Simulation summary

When orthorhombic Al1 C1 Sc1 Te1 (Pna2<sub>1</sub>) is calculated with r²SCAN, the density is 4.37 g/cm³, the energy above competing phases is 348 meV/atom and the cohesive energy is 4.92 eV/atom. We ran r²SCAN+rVV10 on LiHfFeAs (F-43m) and found that its density is 10.07 g/cm³, its energy above competing phases is 416 meV/atom and its cohesive energy is 4.39 eV/atom. We ran r²SCAN on Sn3GeTe4 (R3m) and found that its density is 6.17 g/cm³, its energy above competing phases is 20 meV/atom and its cohesive energy is 3.04 eV/atom. We ran r²SCAN on tetragonal C1 Pa1 (I4<sub>1</sub>md) and found that its density is 12.60 g/cm³, its energy above competing phases is 450 meV/atom, its cohesive energy is 7.12 eV/atom and its states at Fermi level is 0.98 per eV per atom. When hexagonal In1 P1 S1 Si1 (P6<sub>3</sub>mc) is calculated with r²SCAN+rVV10, the density is 3.67 g/cm³, the energy above competing phases is 119 meV/atom and the cohesive energy is 3.86 eV/atom. We ran GGA-PBEsol on Mg6AuAl3 (P63mc) and found that its density is 3.45 g/cm³, its energy above competing phases is 79 meV/atom and its states at Fermi level is 0.36 per eV per atom. We ran r²SCAN on monoclinic Li2 Mg1 Nb4 O8 (P2/m) and found that its density is 5.80 g/cm³, its energy above competing phases is 5 meV/atom and its cohesive energy is 6.22 eV/atom. When V2Zn (Fmmm) is calculated with r²SCAN, the density is 6.92 g/cm³, the energy above competing phases is -5 meV/atom, the cohesive energy is 3.65 eV/atom and the states at Fermi level is 0.70 per eV per atom. When orthorhombic Al2 As2 Se1 Zn1 (Cmc2<sub>1</sub>) is calculated with r²SCAN+rVV10, the density is 4.26 g/cm³ and the cohesive energy is 3.66 eV/atom. When tetragonal Li1 Ni4 O5 (I4/m) is calculated with r²SCAN, the density is 6.13 g/cm³, the energy above competing phases is 29 meV/atom, the cohesive energy is 4.74 eV/atom and the states at Fermi level is 0.29 per eV per atom. We ran r²SCAN on Ti5HgB8 (Pmmm) and found that its density is 6.31 g/cm³, its energy above competing phases is 40 meV/atom, its cohesive energy is 6.18 eV/atom and its states at Fermi level is 0.20 per eV per atom. When half-Heusler NaMgP is calculated with r²SCAN, the density is 2.05 g/cm³, the energy above competing phases is 98 meV/atom and the cohesive energy is 2.73 eV/atom.